Crystal & Symmetry & System & Functional & Remark & Result & measured \\
\hline
NaAuPbTe2 & P-1 & Bi substituting for Pb, 1 in 6 & BLYP & - & calculated widest gap near the Fermi level 0.871 eV; calculated gap between filled and empty levels 0.000 eV & - \\
tetragonal GeSi$_{4}$ & I4$_{1}$/a, tetragonal & - & GFN1-xTB (tight binding) & - & calculated widest gap near the Fermi level 0.464 eV; calculated gap between filled and empty levels 0.464 eV & Si0.8Ge0.2 (alloy, amorphous): optical gap 1.62 eV (film, hydrogenated (a-Si1-xGex:H), glow discharge) \\
MgCd2ZnO4 & Cm & Al substituting for Mg (site 1 of 2), 1 in 4 & DFT-PBEsol & doubtful: it relaxed to a cell whose proportions differ from the given one's by over 8% & calculated widest gap near the Fermi level 0.316 eV; calculated gap between filled and empty levels 0.000 eV & - \\
monoclinic PbTi$_{3}$O$_{7}$ & P2$_{1}$/m, monoclinic & germanium incorporated on the lead sublattice, sublattice concentration 1/4 & DFT-PBEsol & - & calculated widest gap near the Fermi level 1.576 eV; calculated gap between filled and empty levels 1.576 eV & - \\
cubic CaSiO$_{3}$ perovskite & - & lead incorporated on the silicon sublattice, sublattice concentration 1/8 & DD-PBE0 & - & calculated widest gap near the Fermi level 5.157 eV; calculated gap between filled and empty levels 5.157 eV & - \\
orthorhombic BeSiN2 & Pna21 & Co substituting for Be, 1 in 8 & DFT-r2SCAN & - & calculated widest gap near the Fermi level 2.190 eV; calculated gap between filled and empty levels 2.190 eV & - \\
trigonal HgZn$_{2}$S$_{2}$Se & P3m1, trigonal & lithium incorporated on the mercury sublattice, sublattice concentration 1/4 & DFT-HSE06 & - & calculated widest gap near the Fermi level 1.995 eV; calculated gap between filled and empty levels 0.000 eV & - \\
MgCd5Te6 & P2 & Bi substituting for Cd (site 3 of 3), 1 in 10 & DD-RSH-CAM & - & calculated widest gap near the Fermi level 1.101 eV; largest spin moment on one atom 0.045 μB & - \\
monoclinic K$_{2}$AuCoO$_{4}$ & Pm, monoclinic & nickel incorporated on the cobalt sublattice, sublattice concentration 1/4 & r²SCANh & - & calculated widest gap near the Fermi level 1.859 eV; calculated gap between filled and empty levels 1.859 eV; net spin moment of the cell 7 μB; largest spin moment on one atom 1.713 μB & - \\
3R-YCuO$_{2}$ & - & - & BLYP & - & calculated widest gap near the Fermi level 2.683 eV; calculated gap between filled and empty levels 2.683 eV & YCuO2 (phase not stated): optical gap 3.5 eV \\
pseudobrookite-type MgTi$_{2}$O$_{5}$ & - & indium incorporated on the titanium sublattice, sublattice concentration 1/12 & HSE12 & doubtful & calculated widest gap near the Fermi level 2.856 eV & undoped MgTi2O5 (pseudobrookite, Cmcm): band gap 3.4 eV \\
triclinic ZnIn$_{2}$VO$_{6}$ & P1, triclinic & - & DFT-HSE06 & doubtful & calculated widest gap near the Fermi level 2.900 eV & - \\